First-principles data

Compound & Space group & Method & Remark & Magnetic moment per atom [μB/atom] \\
\hline
Cs2BaSiO4 & C2/m, monoclinic & DFT-LDA & - & 0.00 \\
Ti4AgGa7Al4 & P-42m & DFT (r2SCAN) & - & 0.00 \\
RbCu2TaTe4 & Ama2 & r2SCAN+rVV10 & - & 0.00 \\
CsAgIn4 & P4/nmm & r2SCAN+rVV10 & - & 0.00 \\
barium nickel copper nitride Ba2Ni2CuN2 & Cmce, orthorhombic & DFT (r2SCAN) & - & 0.00 \\
TlCa2Mo2ReO12 & P2/c, monoclinic & DFT (r2SCAN) & - & 0.00 \\
Ho6AsP4 & Cmcm, orthorhombic & DFT (r2SCAN) & 4f moments left out & 0.00 \\
Ti2CN & I41/amd, tetragonal & DFT (r2SCAN) & - & 0.00 \\
wurtzite-kesterite Ag2ZnSiS4 & - & DFT (r2SCAN) & - & 0.00 \\
SnGeTeS & P63mc & DFT (r2SCAN) & - & 0.00 \\
K3AgMg4(PO4)4·4H2O & P1, triclinic & DFT (r2SCAN) & - & 0.00 \\
Li4GeSiO6 & Pmn21, orthorhombic & DFT (r2SCAN) & - & 0.00 \\
B27 YCu & - & DFT (r2SCAN) & - & 0.00 \\
copper niobium oxide CuNb2O6 & Immm, orthorhombic & DFT (r2SCAN) & - & 0.00 \\
lead germanide PbGe51 & P1, triclinic & r2SCANh & - & 0.00 \\
CsW3Te3 & P63/m & r2SCAN+rVV10 & - & 0.00 \\
Mn2Ga3 intermetallic & P4/m, tetragonal & DFT (r2SCAN) & - & 0.00 \\
TiMoN2 & Imm2 & DFT (r2SCAN) & - & 0.00 \\
Ba8Cu3(HAsO4)(AsO4)6(SO4) & P1, triclinic & r2SCAN+U & the magnetic order is undecided & 0.02 \\
Mg5Ag9 & P4/mmm & DFT (r2SCAN) & - & 0.00 \\
stannite Cu2ZnGeS4 & I-42m & B3LYP & - & 0.00 \\
indium titanium oxide In2Ti5O11 & P21/m, monoclinic & r2SCAN+U+rVV10 & - & 0.00 \\
SnGeTe2 & R3m & DFT (r2SCAN) & - & 0.00 \\
copper titanium sulfide Cu4TiS4 & I-42m, tetragonal & hybrid DFT (HSE06) & - & 0.00 \\
beryllium iron aluminum oxide Be2FeAl3O8 & P21/m, monoclinic & r2SCAN+U & - & 0.00 \\
potassium bismuth copper chloride K23Bi8CuCl48 & P1, triclinic & HSEsol & - & 0.00 \\
reidite (ZrSiO4) & I41/a & HSEsol & - & 0.00 \\
InGa3(BO3)4 & C2/c, monoclinic & r2SCAN+rVV10 & - & 0.00 \\
Ba2SrIn2O6 & I4/mmm & hybrid DFT (HSE06) & - & 0.00 \\
Rb2AsSe2 & P21/c, monoclinic & HSE06+D3 & - & 0.00 \\
NpB6O12 & R-3, rhombohedral & DFT (r2SCAN) & the magnetic order is undecided & 0.05 \\
MgTi3Zn2Ga10 intermetallic & P4/mmm, tetragonal & DFT (r2SCAN) & - & 0.00 \\